Calculated properties

At the r2SCAN+rVV10 level, a TiN(100)/LaSeF(101̄0) junction shows a minimum interfacial distance of 2.05 Å and an interfacial dipole energy of -0.287 eV.